First-principles data

| Crystal | Space group | System | Method | Substitution energy [eV] |
|---|---|---|---|---|
| Ti5Ge3 | P6_3/mcm | Ir_Ge, site fraction 1/12 | PET-MAD-S 1.6 (machine-learned potential) | 0.4 |